Crystal & Symmetry & Case & Functional & Remark & Result \\
\hline
CdPO3 & R3 & +2.4% uniaxial strain along [0001] & DFT (PBEsol) & doubtful & electron effective mass 1.64 electron masses \\
GaAl2P3 (gallium aluminum phosphide) & I-4m2 & same cell size and shape as GaAl2As3 & DFT (PBEsol) & - & computed smallest direct gap 1.536 eV \\
ordered Hf0.5Zr0.5O2 & R-3m & - & MACE-MPA-0 (machine-learned potential) & - & volume 11.2 Å³ per atom \\
AgAsBr4 & C2/m & - & HSE06 hybrid DFT & - & computed smallest direct gap 2.143 eV \\